First-principles data

We ran scalar-relativistic Hartree-Fock on the isolated neutral Ca–Hf diatomic system (zero of energy at infinitely separated atoms, lowest electronic state obtained) (remark: not checked against measurements) and found that its V(r = 0.3 Å) is 8240.6 eV, its V(r = 0.35 Å) is 5491.3 eV, its V(r = 0.4 Å) is 3770.0 eV, its V(r = 0.45 Å) is 2630.6 eV, its V(r = 0.5 Å) is 1877.8 eV and its V(r = 0.6 Å) is 1031.1 eV.
We ran scalar-relativistic r2SCAN on the isolated neutral Ba–Ir diatomic system (zero of energy at infinitely separated atoms, lowest electronic state obtained) (remark: not checked against measurements) and found that its V(r = 0.9 Å) is 530.9 eV, its V(r = 1 Å) is 329.6 eV and its V(r = 1.1 Å) is 204.6 eV.
When the isolated neutral Be–Ti diatomic system (zero of energy at infinitely separated atoms, lowest electronic state obtained) is calculated with scalar-relativistic MP2 (remark: not checked against measurements), the V(r = 1.3 Å) is 5.591 eV, the V(r = 1.4 Å) is 3.984 eV, the V(r = 1.5 Å) is 2.847 eV, the V(r = 1.6 Å) is 2.005 eV, the V(r = 1.8 Å) is 1.014 eV and the V(r = 2 Å) is 0.491 eV.
When an isolated pair of neutral Si and Pt atoms (lowest electronic state found, relative to the separate atoms) is calculated with scalar-relativistic PBE0 (remark: not checked against measurements), the V(r = 0.6 Å) is 863.3 eV, the V(r = 0.7 Å) is 510.3 eV and the V(r = 0.8 Å) is 313.0 eV.
We ran scalar-relativistic MP2 on the isolated neutral Co–Bi diatomic system (zero of energy at infinitely separated atoms, lowest electronic state obtained) (remark: not checked against measurements; lacks spin-orbit coupling, which matters here; less sure, as one determinant describes the pair poorly) and found that its V(r = 1.2 Å) is 78.82 eV, its V(r = 1.3 Å) is 48.66 eV, its V(r = 1.8 Å) is 4.507 eV and its V(r = 2 Å) is 0.636 eV.
When the isolated neutral Pd–Tl diatomic system (zero of energy at infinitely separated atoms, lowest electronic state obtained) is calculated with scalar-relativistic r2SCAN (remark: not checked against measurements), the V(r = 0.9 Å) is 484.6 eV and the V(r = 1 Å) is 307.7 eV.
When an isolated pair of neutral P and Ru atoms (lowest electronic state found, relative to the separate atoms) is calculated with scalar-relativistic Hartree-Fock (remark: not checked against measurements), the V(r = 0.2 Å) is 11804.1 eV, the V(r = 0.25 Å) is 7232.1 eV, the V(r = 0.3 Å) is 4759.3 eV, the V(r = 0.35 Å) is 3320.0 eV, the V(r = 0.4 Å) is 2355.4 eV and the V(r = 0.45 Å) is 1679.5 eV.
When the isolated neutral Ar–I diatomic system (zero of energy at infinitely separated atoms, lowest electronic state obtained) is calculated with scalar-relativistic Hartree-Fock (remark: not checked against measurements), the V(r = 0.25 Å) is 9884.6 eV, the V(r = 0.3 Å) is 6538.8 eV, the V(r = 0.35 Å) is 4415.7 eV, the V(r = 0.4 Å) is 3108.8 eV, the V(r = 0.45 Å) is 2269.5 eV and the V(r = 0.5 Å) is 1709.3 eV.
We ran scalar-relativistic CCSD(T) on an isolated pair of neutral Cs and Hf atoms (lowest electronic state found, relative to the separate atoms) (remark: not checked against measurements; lacks spin-orbit coupling, which matters here) and found that its V(r = 1.2 Å) is 141.1 eV, its V(r = 1.3 Å) is 97.31 eV, its V(r = 1.4 Å) is 67.23 eV, its V(r = 1.5 Å) is 46.65 eV, its V(r = 1.6 Å) is 32.68 eV and its V(r = 1.8 Å) is 16.00 eV.
When the isolated neutral Se–Pd diatomic system (zero of energy at infinitely separated atoms, lowest electronic state obtained) is calculated with scalar-relativistic Hartree-Fock (remark: not checked against measurements), the V(r = 1.4 Å) is 26.50 eV, the V(r = 1.5 Å) is 16.29 eV, the V(r = 1.6 Å) is 9.747 eV, the V(r = 1.8 Å) is 2.914 eV and the V(r = 2 Å) is 0.325 eV.
We ran scalar-relativistic LDA on the isolated neutral H–Cu diatomic system (zero of energy at infinitely separated atoms, lowest electronic state obtained) (remark: not checked against measurements) and found that its V(r = 1.2 Å) is -2.761 eV.
When the isolated neutral Ti–Ru diatomic system (zero of energy at infinitely separated atoms, lowest electronic state obtained) is calculated with scalar-relativistic PBE0 (remark: not checked against measurements), the V(r = 1.2 Å) is 29.70 eV, the V(r = 1.3 Å) is 14.36 eV, the V(r = 1.4 Å) is 5.235 eV, the V(r = 1.5 Å) is 0.069 eV and the V(r = 1.6 Å) is -2.632 eV.